Computed values

crystal; system; functional; remark; E_FS relative to neutral DB + HF(g) [eV]
threefold-coordinated Si atom bonded to one Ge, one O and one Si near the interface of SiO2 with Si0.5Ge0.5(001) pseudomorphically strained to Si; 0.7 Å into the Si0.5Ge0.5 from interface 2, total charge 0, reaction: Si• + HF → Si-F + H; LC-ωPBE; "one path at one site in one model; the released atom ends up bonded, not free; an end point may not be fully relaxed; the path dips below its end; not checked against measurements"; -0.37
threefold As with two Ga and one As neighbour, carrying a dangling bond, near the interface of Al2O3 on As-terminated GaAs(001); 1.2 Å into the GaAs from interface 1, the upper As-terminated (001) face of GaAs against Al2O3, total charge 0, reaction: As• + HF → As-F + H; LC-ωPBE; "one path at one site in one model; the dangling bond's spin starts on another atom; the released atom ends up bonded, not free; an end point may not be fully relaxed; the path dips below its end; not checked against measurements"; 0.69